Computed values

* CaLaAuCu in P3m1, on the lattice of CaLaIrCu: vdW-DF-C09 mean density of states in a window of roughly ±0.2 eV centred on E$_F$ 0.915 states/eV per atom, mean Fermi velocity ⟨v$_F$⟩ 2.598 10⁵ m/s
* In$_4$Au$_3$ in R$\bar{3}$m: LDA mean density of states in a window of roughly ±0.2 eV centred on E$_F$ 0.369 states/eV per atom
* IrPt2Al3 in Cmmm, on the lattice of IrCu2Al3: LDA mean density of states in a window of roughly ±0.2 eV centred on E$_F$ 0.448 states/eV per atom
* ScPtP in P-6m2: r²SCAN+SOC mean density of states in a window of roughly ±0.2 eV centred on E$_F$ 0.378 states/eV per atom, mean Fermi velocity ⟨v$_F$⟩ 5.385 10⁵ m/s
* VTiZr$_2$N$_4$ in P3m1: PBEsol mean density of states in a window of roughly ±0.2 eV centred on E$_F$ 0.529 states/eV per atom, G$_H$ 134.9 GPa, E$_{VRH}$ 348.5 GPa, C11 496.0 GPa, C12 154.6 GPa, C13 159.0 GPa
* RhZrHf$_2$ in P4/mmm: rVV10 mean density of states in a window of roughly ±0.2 eV centred on E$_F$ 0.988 states/eV per atom, mean Fermi velocity ⟨v$_F$⟩ 3.351 10⁵ m/s
* Al$_4$AgNi$_2$Rh in P4/mmm: r2SCAN mean density of states in a window of roughly ±0.2 eV centred on E$_F$ 0.429 states/eV per atom
* MAX-phase GaMo$_2$C, -1% biaxial strain in the (0001) plane: r2SCAN mean density of states in a window of roughly ±0.2 eV centred on E$_F$ 0.520 states/eV per atom, strain energy E$_s$ 1.695 meV atom⁻¹, mean in-plane stress σ$_∥$ (positive = tensile) -2.263 GPa
* VNb2CN2 in I4/mmm: r²SCAN-L mean density of states in a window of roughly ±0.2 eV centred on E$_F$ 0.544 states/eV per atom
* Ni$_2$TaMg in P4/mmm: LDA mean density of states in a window of roughly ±0.2 eV centred on E$_F$ 0.572 states/eV per atom, mean Fermi velocity ⟨v$_F$⟩ 3.865 10⁵ m/s
* CuCo$_2$Si$_2$ in P4/mbm: LAK mean density of states in a window of roughly ±0.2 eV centred on E$_F$ 0.294 states/eV per atom
* ordered Zr$_{0.5}$Ti$_{1.5}$N in Amm2: HSE06 mean density of states in a window of roughly ±0.2 eV centred on E$_F$ 0.347 states/eV per atom
* Au$_5$Ru in Cmmm: r²SCAN+rVV10 mean density of states in a window of roughly ±0.2 eV centred on E$_F$ 0.589 states/eV per atom, DOS spin polarization near E$_F$ -52.82 %, largest single-site spin moment (m$_{max}$) 1.950 Bohr magnetons
* MoGa2Al in I4/mmm: TM mean density of states in a window of roughly ±0.2 eV centred on E$_F$ 0.805 states/eV per atom, mean Fermi velocity ⟨v$_F$⟩ 3.206 10⁵ m/s
* RuSi (ruthenium monosilicide) in Cmcm, on the lattice of PtSi: optB88-vdW mean density of states in a window of roughly ±0.2 eV centred on E$_F$ 1.009 states/eV per atom, mean Fermi velocity ⟨v$_F$⟩ 3.569 10⁵ m/s
* TiNbZn6 in P4/mmm: r2SCAN mean density of states in a window of roughly ±0.2 eV centred on E$_F$ 0.529 states/eV per atom
* SnNi$_2$Sb in R$\bar{3}$m: HSE06 (remark: doubtful: it relaxed to a cell whose proportions differ from the given one's by over 8%) mean density of states in a window of roughly ±0.2 eV centred on E$_F$ 0.478 states/eV per atom, mean Fermi velocity ⟨v$_F$⟩ 9.023 10⁵ m/s
* Sc$_2$Ba$_2$P$_2$N in I4/mmm: LDA mean density of states in a window of roughly ±0.2 eV centred on E$_F$ 0.500 states/eV per atom
* NiTiZr$_2$ in P4mm: r2SCAN mean density of states in a window of roughly ±0.2 eV centred on E$_F$ 1.075 states/eV per atom, mean Fermi velocity ⟨v$_F$⟩ 2.363 10⁵ m/s, direction-averaged ω$_p$ 3.482 eV, free-carrier plasma energy in the ab plane 3.696 eV, Drude plasma energy ħω_p along the c axis 3.009 eV, direction-averaged ρλ 12.25 10⁻¹⁶ Ω m²
* YZrIr2Al in I-4m2, +2.4% uniaxial strain along [001]: r²SCAN+SOC mean density of states in a window of roughly ±0.2 eV centred on E$_F$ 0.609 states/eV per atom, axial stress under uniaxial loading (tensile positive) 3.321 GPa
* NiRh$_3$La$_2$ in R$\bar{3}$m: r2SCAN mean density of states in a window of roughly ±0.2 eV centred on E$_F$ 0.539 states/eV per atom, direction-averaged ω$_p$ 3.346 eV, free-carrier plasma energy in the ab plane 3.418 eV, Drude plasma energy ħω_p along the c axis 3.197 eV, direction-averaged ρλ 18.01 10⁻¹⁶ Ω m², ab-plane ρ × λ 17.55 10⁻¹⁶ Ω m²
* BiNiY in P6$_3$/mmc: mBEEF (remark: doubtful: the k-mesh, or the interpolation on it, may be too coarse) mean density of states in a window of roughly ±0.2 eV centred on E$_F$ 0.368 states/eV per atom
* CdInYLa in F$\bar{4}$3m: rev-vdW-DF2 mean density of states in a window of roughly ±0.2 eV centred on E$_F$ 0.917 states/eV per atom, mean Fermi velocity ⟨v$_F$⟩ 2.569 10⁵ m/s, G$_H$ 24.80 GPa, E$_{VRH}$ 64.60 GPa, C11 70.88 GPa, C12 46.37 GPa
* Al$_3$ZnY$_4$ in P4/mmm: mBEEF mean density of states in a window of roughly ±0.2 eV centred on E$_F$ 0.417 states/eV per atom
* NiAuFe in I4mm: LDA (VWN) mean density of states in a window of roughly ±0.2 eV centred on E$_F$ 0.987 states/eV per atom, mean Fermi velocity ⟨v$_F$⟩ 3.026 10⁵ m/s, DOS spin polarization near E$_F$ -66.34 %, largest single-site spin moment (m$_{max}$) 2.640 Bohr magnetons
* Rh$_2$MgB$_2$ in I4/mmm, on the lattice of MgCo2B2: HISS+SOC mean density of states in a window of roughly ±0.2 eV centred on E$_F$ 0.128 states/eV per atom
* Pt8Ga in I4/mmm: r2SCAN mean density of states in a window of roughly ±0.2 eV centred on E$_F$ 0.920 states/eV per atom
* NbSiC$_2$ in R3m: LAK mean density of states in a window of roughly ±0.2 eV centred on E$_F$ 0.438 states/eV per atom, mean Fermi velocity ⟨v$_F$⟩ 3.381 10⁵ m/s
* HfTiN in P4/nmm: HSE06 mean density of states in a window of roughly ±0.2 eV centred on E$_F$ 0.336 states/eV per atom
* MgNiGe in P4/nmm: LDA mean density of states in a window of roughly ±0.2 eV centred on E$_F$ 0.571 states/eV per atom
* GaAuZr$_4$N$_2$ in P$\bar{6}$m2: HSE06 mean density of states in a window of roughly ±0.2 eV centred on E$_F$ 0.331 states/eV per atom
* AuCa in Cmcm: r2SCAN mean density of states in a window of roughly ±0.2 eV centred on E$_F$ 0.559 states/eV per atom, mean Fermi velocity ⟨v$_F$⟩ 5.516 10⁵ m/s